Computed values

Crystal & Space group & Functional & Result \\
\hline
rhombohedral La₆CoIr & R-3 & r²SCAN & formation energy per atom -0.2 eV atom⁻¹ \\
tetragonal ZrMnGa₂ & P4/mmm & r²SCAN & formation energy per atom -0.5 eV atom⁻¹ \\
tetragonal BaAg₄Te₃ & P4/mmm & r²SCAN+rVV10 & mh (∥ ab) 0.68 m₀; mh* (∥ c) 1.3 m₀ \\
trigonal potassium scandium molybdate & P-3m1 & r²SCAN shifted to the HSE06 gap & ordinary refractive index at 589 nm 1.88; real part of the refractive index for E ∥ c at 589 nm 1.92 \\